Calculated properties

76.5SiO2-13Li2O-10.5Al2O3 glass (mol%) by r2SCAN with HSE06's shift (remark: a learned potential made the glass) => theoretical Eg (Tauc) 6.954 eV, n (λ = 633 nm) 1.505
Si64C26O10 glass (ρ = 2.358 g/cm³) by r2SCAN+rVV10 (remark: a learned potential made the glass; this method failed its lab check; its conductivities tend to be low) => Allen-Feldman thermal conductivity at room temperature 0.754 W/(m K), thermal diffusivity (300 K) 0.424 mm²/s
Ge13As7Se51.2Te28.8 glass by a learned potential => mass density 4.605 g/cc, atomic number density ρ0 30.187 atoms/nm³, mean coordination number 2.368
Ta40Ti36Si24 glass by r²SCAN (remark: a learned potential made the glass; this method failed its lab check) => thermal conductivity at 100 K 1.53 W/(m K), thermal conductivity at 150 K 2.19 W/(m K), thermal conductivity at 200 K 2.84 W/(m K), thermal conductivity at 250 K 3.49 W/(m K), thermal conductivity at 400 K 5.44 W/(m K), thermal conductivity at 500 K 6.76 W/(m K)